First-principles data

| compound | space group | system | theory | remark | result |
|---|---|---|---|---|---|
| C6H6S4 | P2_1, #4 | - | LDA | doubtful | hole conductivity effective mass (directional harmonic mean) 3.685 m_e |
| PbGe3O8 | C2/m, #12 | -1.6% uniaxial deformation along [010] | BLYP | - | hole conductivity effective mass (directional harmonic mean) 1.679 m_e |
| ZrPdSi3 | P2/m | - | PET-OMat-S (machine-learned potential) | - | arithmetic mean of the Voigt and Reuss shear moduli 59.42 GPa; Hill Young's modulus E_H 155.1 GPa; Hill-averaged Poisson ratio 0.305; isotropic aggregate V_P 6.140 km s⁻¹; polycrystalline transverse sound velocity 3.251 km s⁻¹; Debye temperature derived from elastic moduli 423.7 K |
| Nb7Co intermetallic | Pm-3, #200 | - | PBEsol | - | average volume per atom 16.8 Å3/atom |